Simulation summary

| formula | case | functional | remark | log10 of the equilibrium fractional coverage of the molecular (non-dissociated) precursor state at 250 °C, ignoring its reactions |
|---|---|---|---|---|
| amorphous Si3N4 with 4.3 NH2 and 4.3 NH per nm² | 1,3-dimethylimidazol-2-ylidene adsorbed, 1.16 nm² cell, gas at 10 Pa | transition-state theory on r2SCAN+rVV10 | not checked against measurements; one patch of a glass that a learned potential made; the slab has a lower form | -3.9 |
| amorphous SiO₂ film surface with an areal OH density of 4.1/nm² | bis(ethylcyclopentadienyl)ruthenium adsorbed on a full inhibitor layer of pivalic acid (bound by tBuCOOH + OH* → C5H9O2* + H2O; 2.8 per nm²), less one molecule per cell,, surface cell area 1.45 nm², p = 10 Pa | transition-state theory on rev-vdW-DF2//r2SCAN+rVV10 | not checked against measurements; one patch of a glass that a learned potential made; the slab has a lower form; with estimated vibrations | -6.6 |
| pristine W(110) | TaCl5 adsorbed, surface cell area 1.13 nm², p = 10 Pa | transition-state theory on r2SCAN+rVV10 | - | 0.0 |
| pristine Ru(0001) | bis(ethylcyclopentadienyl)ruthenium adsorbed on a full inhibitor layer of butanethiol (bound by BuSH → C4H9S* + ½ H2; 5.7 per nm²), surface cell area 1.57 nm², p = 10 Pa | transition-state theory on r2SCAN+rVV10 | not checked against measurements; with estimated vibrations | -9.7 |
| amorphous Al2O3 with 7.2 OH per nm² | GaCl3 adsorbed on a full inhibitor layer of (dimethylamino)trimethylsilane (bound by SiMe3(NMe2) + H* → SiC3H9* + C2H7N; 2.7 per nm²), 1.11 nm² cell, gas at 10 Pa | transition-state theory on optB88-vdW//r2SCAN+rVV10 | not checked against measurements; one patch of a glass that a learned potential made; the slab has a lower form; with estimated vibrations | -1.3 |
| pristine Cu(111) | tetrakis(dimethylamido)hafnium adsorbed on a full inhibitor layer of trichloro(propyl)silane (bound by Si(nPr)Cl3 → SiC3H7Cl2* + Cl*; 2.0 per nm²), less one molecule per cell,, surface cell area 1.48 nm², p = 10 Pa | transition-state theory on rev-vdW-DF2//r2SCAN+rVV10 | not checked against measurements; with estimated vibrations | -5.4 |
| amorphous HfO2 with 6.7 OH per nm² | HfI4 adsorbed on a full inhibitor layer of acetylacetone (enol) (bound by Hacac + OH* → C5H7O2* + H2O; 3.3 per nm²), less one molecule per cell,, 1.19 nm² cell, gas at 10 Pa | transition-state theory on ωB97M-V//r2SCAN+rVV10 | not checked against measurements; one patch of a glass that a learned potential made; with estimated vibrations | 0.0 |